Computed values

r²SCAN gives O8RbRhS2 (No. 12) a per-atom electron population of the occupied Rb(4p) states of 6.0, a barycentre of the filled part of the Rb 4p band referenced to the valence band edge E_v of -9.14 eV, a per-atom electron population of the occupied Rh(4d) states of 7.3, a barycentre of the filled part of the Rh 4d band referenced to the valence band edge E_v of -2.15 eV, a per-atom electron population of the occupied S(3p) states of 1.2 and a barycentre of the filled part of the S 3p band referenced to the valence band edge E_v of -7.44 eV.
r2SCAN+rVV10 gives Ag2BiSn (No. 57) a per-atom electron population of the occupied Ag(4d) states of 9.8, an occupied Ag 4d band center relative to the Fermi level of -5.26 eV, a per-atom electron population of the occupied Sn(5s) states of 1.7, an occupied Sn 5s band center relative to the Fermi level of -7.12 eV, a per-atom electron population of the occupied Sn(5p) states of 2.7 and an occupied Sn 5p band center relative to the Fermi level of -2.87 eV.
r2SCAN+rVV10 gives HoK3Pr2Te6 (No. 12) a per-atom electron population of the occupied Te(5p) states of 4.8 and a barycentre of the filled part of the Te 5p band referenced to the valence band edge E_v of -1.58 eV.
r2SCAN+rVV10 gives Bi2In3Mg (No. 141) a per-atom electron population of the occupied In(5s) states of 1.5, an occupied In 5s band center relative to the Fermi level of -4.80 eV, a per-atom electron population of the occupied In(5p) states of 1.8, a per-atom electron population of the occupied Bi(6s) states of 1.8, an occupied Bi 6s band center relative to the Fermi level of -10.88 eV and a per-atom electron population of the occupied Bi(6p) states of 3.4.
r²SCAN gives Ba2O6SrU (No. 225) a per-atom electron population of the occupied Ba(5p) states of 5.9, a barycentre of the filled part of the Ba 5p band referenced to the valence band edge E_v of -11.84 eV, a per-atom electron population of the occupied U(6d) states of 1.8, a barycentre of the filled part of the U 6d band referenced to the valence band edge E_v of -2.94 eV, a per-atom electron population of the occupied U(5f) states of 2.5 and a barycentre of the filled part of the U 5f band referenced to the valence band edge E_v of -1.66 eV.
r²SCAN predicts that Ni2RhY6 (No. 71) has a per-atom electron population of the occupied Y(4d) states of 2.1, an occupied Y 4d band center relative to the Fermi level of -1.56 eV, a per-atom electron population of the occupied Ni(3d) states of 8.9, an occupied Ni 3d band center relative to the Fermi level of -1.99 eV, a per-atom electron population of the occupied Rh(4d) states of 8.4 and an occupied Rh 4d band center relative to the Fermi level of -2.33 eV.
r²SCAN gives Co3Ga5Zr2 (No. 72) a per-atom electron population of the occupied Zr(4d) states of 3.0, an occupied Zr 4d band center relative to the Fermi level of -2.34 eV, a per-atom electron population of the occupied Co(3d) states of 7.9, an occupied Co 3d band center relative to the Fermi level of -1.89 eV, a per-atom electron population of the occupied Ga(4s) states of 1.1 and an occupied Ga 4s band center relative to the Fermi level of -6.99 eV.
r²SCAN predicts that Ag4F6Zn (No. 128) has a per-atom electron population of the occupied Ag(4d) states of 9.9, a barycentre of the filled part of the Ag 4d band referenced to the valence band edge E_v of -0.99 eV, a per-atom electron population of the occupied Zn(3d) states of 10, a barycentre of the filled part of the Zn 3d band referenced to the valence band edge E_v of -4.19 eV, a per-atom electron population of the occupied F(2p) states of 5.7 and a barycentre of the filled part of the F 2p band referenced to the valence band edge E_v of -3.51 eV.
r²SCAN gives Ag2Ga2Sn (P4/mbm) a per-atom electron population of the occupied Ag(4d) states of 9.7, an occupied Ag 4d band center relative to the Fermi level of -5.35 eV, a per-atom electron population of the occupied Ga(4s) states of 1.5, an occupied Ga 4s band center relative to the Fermi level of -5.63 eV, a per-atom electron population of the occupied Ga(4p) states of 2.1 and an occupied Ga 4p band center relative to the Fermi level of -3.84 eV.
r2SCAN+rVV10 predicts that Cl6In2K3Rb (No. 12) has a per-atom electron population of the occupied In(5p) states of 0.8, a per-atom electron population of the occupied Cl(3p) states of 5.7 and a barycentre of the filled part of the Cl 3p band referenced to the valence band edge E_v of -2.12 eV.
r²SCAN gives C3Si3Ta2Ti4 (No. 15) a per-atom electron population of the occupied Ti(3d) states of 2.9, an occupied Ti 3d band center relative to the Fermi level of -2.85 eV, a per-atom electron population of the occupied Ta(5d) states of 4.0, an occupied Ta 5d band center relative to the Fermi level of -3.67 eV, a per-atom electron population of the occupied Si(3p) states of 2.8 and an occupied Si 3p band center relative to the Fermi level of -3.60 eV.
r2SCAN+rVV10 gives InTe2Y3 (No. 71) a per-atom electron population of the occupied Te(5s) states of 1.6, an occupied Te 5s band center relative to the Fermi level of -12.48 eV, a per-atom electron population of the occupied Te(5p) states of 4.5 and an occupied Te 5p band center relative to the Fermi level of -4.13 eV.